{"formula": "Ni", "sg": "Fm-3m, no. 225", "case": "P–vacancy complex, ferromagnetic", "xc": "r2SCAN on rescaled RPBE geometries", "remark": "not checked against measurements; this functional tends to overestimate metals' moments", "log10 of the vacancies per host atom needed to trap half of the P (100 °C)": -55.7, "log10 of the vacancies per host atom needed to trap half of the P (400 °C)": -31.4, "log10 of the vacancies per host atom needed to trap half of the P (800 °C)": -20.2}
{"formula": "IrSi", "sg": "Pnma, no. 62", "case": "phosphorus trapped by the iridium vacancy", "xc": "PBEsol on rescaled r2SCAN geometries", "remark": "not checked against measurements; the lowest interstitial has a host atom off its site, which may take a high barrier to reach; in the undisturbed crystal it would dissolve less, bind to vacancies more strongly and perhaps move faster", "log10 of the vacancies per host atom needed to trap half of the P (100 °C)": -26.1, "log10 of the vacancies per host atom needed to trap half of the P (400 °C)": -14.4, "log10 of the vacancies per host atom needed to trap half of the P (800 °C)": -8.9}
{"formula": "Ta", "sg": "Im-3m, no. 229", "case": "P–vacancy complex", "xc": "r2SCAN+rVV10 on rescaled r2SCAN geometries", "remark": "not checked against measurements", "log10 of the vacancies per host atom needed to trap half of the P (100 °C)": -54.5, "log10 of the vacancies per host atom needed to trap half of the P (400 °C)": -30.6, "log10 of the vacancies per host atom needed to trap half of the P (800 °C)": -19.5}
{"formula": "Mo3Si", "sg": "Pm-3n, no. 223", "case": "phosphorus trapped by the molybdenum vacancy", "xc": "r2SCAN+rVV10 on rescaled r2SCAN geometries", "remark": "not checked against measurements", "log10 of the vacancies per host atom needed to trap half of the P (100 °C)": -88.1, "log10 of the vacancies per host atom needed to trap half of the P (400 °C)": -49.0, "log10 of the vacancies per host atom needed to trap half of the P (800 °C)": -30.9}